DFT results

HSE06 ΔSCF on r²SCAN geometries run on amorphous 2:1:1 indium-gallium-zinc oxide, metal atom (of those within 4 Å) whose 1s level changes most at an O vacancy (charge +2) (remark: not checked against measurements; a learned potential made the glass; some sites aren't minima in HSE06; most sites include a lasting rearrangement of the glass) finished: scatter (1σ) of the core-level Zn 2p binding-energy shift (over 12 sites where that is Zn) = 0.30 eV
LAK ΔSCF on r²SCAN geometries run on amorphous In-Ga-Zn oxide (In:Ga:Zn = 4:1:1), metal atom (of those within 4 Å) whose 1s level changes most at interstitial H (charge +1) (remark: not checked against measurements; a learned potential made the glass; some sites include a lasting rearrangement of the glass) finished: scatter (1σ) of the core-level Zn 2p binding-energy shift (over 4 sites where that is Zn) = 0.45 eV
HSE06 ΔSCF on r²SCAN geometries run on amorphous indium zinc oxide with an atomic In:Zn ratio of 1:1, metal atom (of those within 4 Å) whose 1s level changes most at interstitial H (charge +1) (remark: not checked against measurements; a learned potential made the glass; some sites aren't minima in HSE06; some sites include a lasting rearrangement of the glass) finished: scatter (1σ) of the core-level Zn 2p binding-energy shift (over 14 sites where that is Zn) = 0.33 eV